DFT results

According to r2SCAN meta-GGA, neutral interstitial Xe in monoclinic Rb<sub>2</sub>KYF<sub>6</sub> in P2<sub>1</sub>/c (40-site supercell, all Δμ = 0 relative to the elemental phases) has a formation energy of 1.50 eV.

At the DFT (PBEsol) level, tetragonal Co<sub>2</sub>PtNi<sub>2</sub>Al<sub>5</sub> in P4/mmm (remark: without LO-TO splitting) shows a highest zone-center phonon of 382 cm⁻¹.

According to BEEF-vdW, monoclinic KNaRu<sub>2</sub>O<sub>6</sub> in C2/c (remark: not the ground state) has a magnetic moment of 0.20 μB per atom.

According to HSE12s, monoclinic Pt<sub>7</sub>Ag<sub>5</sub> in P2/m has a density of states within about 0.4 eV of the Fermi level of 0.560 states/eV per atom.

According to HSE06 hybrid DFT, a (100)-oriented surface of tetragonal ScGeSe in P4/nmm (9.2 Å thick layer) has a density of states within about 0.2 eV of the Fermi level of 0.310 states/eV per atom.

According to r²SCAN+D3(BJ), a neutral Ti vacancy (site 2 of 2) in Ti3VC3 in Cmcm (28-atom cell) (remark: doubtful: the average over energy may be far from the value at the Fermi level itself, and can even change the other way) has a density of states within about 0.4 eV of the Fermi level of 0.490 states/eV per atom.

At the GW (G₀W₀@r²SCAN) level, CdZn3Te4 in Pmm2 shows a calculated widest gap near the Fermi level of 2.026 eV and a calculated gap between filled and empty levels of 2.026 eV.

According to DFT (PBEsol), tetragonal Sc<sub>2</sub>Ti<sub>2</sub>Ni<sub>7</sub>Pd<sub>5</sub> in I-42m has a formation energy of -0.56 eV per atom.